With r²SCAN, we obtain for monoclinic Fe₄Pd₂Pt₃ (C2/m, no. 12) a normalized volume derivative of the magnetic moment, (V/M)(dM/dV) of 0.23 and a K of 195 GPa.

With r²SCAN+rVV10, we obtain for orthorhombic NiS₅V₂ (Cmcm, no. 63) a normalized volume derivative of the magnetic moment, (V/M)(dM/dV) of 10.8 and a K of 35.1 GPa.

Calculations on Pd6PtAu2 (C2/m) with r²SCAN yield a normalized volume derivative of the magnetic moment, (V/M)(dM/dV) of 2.04 and a K of 183 GPa.

With r²SCAN, we obtain for orthorhombic CrNi₂Se₄ (Imma, no. 74) a normalized volume derivative of the magnetic moment, (V/M)(dM/dV) of 2.18 and a K of 73.4 GPa.